{"formula": "isolated Cu adatom on Cu(111) with in-surface Ga at a concentration of 1/4 ML", "xc": "PBEsol", "remark": "not checked against measurements; the added element's arrangement is assumed", "hopping diffusion barrier E_hop along the lowest-barrier direction [eV]": 0.183}